Computed values

[revPBE] Mn2ZrTiO6 [R3], (0001) biaxial strain, ε = +1.5% (remark: doubtful: it includes the strain energy of another functional's geometry): elastic strain energy = -15.50 meV/atom